crystal  system  theory  remark  mean internuclear distance r of the bonds taking part in the stretch [angstrom]
amorphous SiO2 with 4.1 OH per nm²  band of the Si-O stretch of O bonded to Hf and Si (mixed with the Si-O stretch of OH bonded to Si; the higher in wavenumber of 2 such; one mode per cell) at the reacting site after the step O-H* + O-Hf(C5H5)(NMe2)2* → (O)2Hf(C5H5)(NMe2)* + HNMe2 (earlier: HfCp(NMe2)3 binds at O-H and loses NMe2 as HNMe2), 1.5 nm² cell  rev-vdW-DF2  one small patch, and a learned potential made the glass; the product may have lower forms  1.630